When Ti6CuRhPt4 (I4/mmm) is calculated with PET-OMAD-S (machine-learned potential), the B0 is 182 GPa.
We ran vdW-DF3-opt2 on a neutral Pd-on-As antisite in Pd2CuAs (Fm-3m) (32-atom cell, from the pure elements) (remark: doubtful) and found that its E_form is 0.03 eV.